compound, space group, case, theory, remark, result
rhombohedral ordered Cd₀.₂₅Hg₀.₇₅Te, R3m, at 0.5 GPa, LDA, -, lowest zone-center optical phonon frequency (negative if imaginary) 18.09 1/cm
tetragonal In2 Ni2 Sb1 Sn1, P4̄m2, -, PBEsol, without LO-TO splitting, highest-frequency Γ mode without LO–TO splitting 191 1/cm
orthorhombic Pd2 Pt1 Ti1, Cmcm, -, EAM (force field), -, GH 42.38 GPa; E_Hill 118.2 GPa; Poisson's ratio (Voigt–Reuss–Hill average) 0.394; polycrystalline longitudinal sound velocity 4.467 km/s; shear sound speed (polycrystalline) 1.870 km/s; θD^el 251.9 K
tetragonal Ca1 Si1 Sr1, P4₂/mmc, -, PBEsol, without LO-TO splitting, highest-frequency Γ mode without LO–TO splitting 227 1/cm
hexagonal Ir1 Ru2, P6̄m2, -, LDA, -, average DOS within approximately ±0.2 eV of the Fermi level 0.802 states/eV per atom
RbIn2ClBr2, I4/mmm, -, PBEsol, -, bulk modulus B0 19 GPa
Be2C3, Pnnm, +3.6% uniaxial strain along [010], LDA, -, static dielectric constant κ 13.5
tetragonal Al1 Ge1 Pd5, P4/mmm, on the lattice of Pd5SnGe, r2SCAN, -, mean nearest-neighbour distance 2.613 angstrom; average of the 12 shortest interatomic distances from the Al site 2.803 angstrom